Computed values

At the derived from HSE06, and from the study of doping limits (r²SCAN+rVV10, against HSE06's band edges) level, Cd₂Sn₂As₃P (#5) shows a width of the Fermi-level window between the doping limits of 1.18 eV.

According to derived from HSE06, and from the study of doping limits (r²SCAN, against HSE06's band edges), Ag2MgSiTe4 (I-4) has a width of the Fermi-level window between the doping limits of 0.58 eV.

According to derived from HSE06, and from the study of doping limits (r²SCAN+rVV10, against HSE06's band edges), Hg2CdTe3 (Cc) has a width of the Fermi-level window between the doping limits of 1.20 eV.

At the derived from HSE06, and from the study of doping limits (r²SCAN, against HSE06's band edges) level, AgCu₂SbS₄ (#121) shows a width of the Fermi-level window between the doping limits of 1.40 eV.

At the derived from HSE06, and from the study of doping limits (r²SCAN, against HSE06's band edges) level, LaTiO2N (I212121) shows a width of the Fermi-level window between the doping limits of 0.04 eV.

At the derived from HSE06, and from the study of doping limits (r²SCAN, against HSE06's band edges) level, CuGa5Se8 (C2) shows a width of the Fermi-level window between the doping limits of 1.08 eV.

According to derived from HSE06, and from the study of doping limits (r²SCAN, against HSE06's band edges), Cs₃BP₂ (#15) has a width of the Fermi-level window between the doping limits of 2.31 eV.

According to derived from HSE06, and from the study of doping limits (r²SCAN+rVV10, against HSE06's band edges), GeAs₂Te₄ (#166) has a width of the Fermi-level window between the doping limits of 0.07 eV.

At the derived from HSE06, and from the study of doping limits (r²SCAN, against HSE06's band edges) level, HgInPSe (#31) shows a width of the Fermi-level window between the doping limits of 0.17 eV.

At the derived from HSE06, and from the study of doping limits (r²SCAN+rVV10, against HSE06's band edges) level, Cu2CdGeTe2Se2 (Fmm2) shows a width of the Fermi-level window between the doping limits of 0.56 eV.

According to derived from HSE06, and from the study of doping limits (r²SCAN+rVV10, against HSE06's band edges), NaGe₂N₃ (#36) has a width of the Fermi-level window between the doping limits of 3.41 eV.

According to derived from HSE06, and from the study of doping limits (r²SCAN+rVV10, against HSE06's band edges), MgZnTeSe (#160) has a width of the Fermi-level window between the doping limits of 2.63 eV.

At the derived from HSE06, and from the study of doping limits (r²SCAN, against HSE06's band edges) level, Lu₂ZrO₅ (#15) shows a width of the Fermi-level window between the doping limits of 2.86 eV.

According to derived from HSE06, and from the study of doping limits (r²SCAN, against HSE06's band edges), Sm₂MgSe₄ (#227) has a width of the Fermi-level window between the doping limits of 2.16 eV.

At the derived from HSE06, and from the study of doping limits (r²SCAN+rVV10, against HSE06's band edges) level, Hg₂GeSiP₄ (#82) shows a width of the Fermi-level window between the doping limits of 1.11 eV.

According to derived from HSE06, and from the study of doping limits (r²SCAN+rVV10, against HSE06's band edges), MgCd3S4 (P-43m) has a width of the Fermi-level window between the doping limits of 3.07 eV.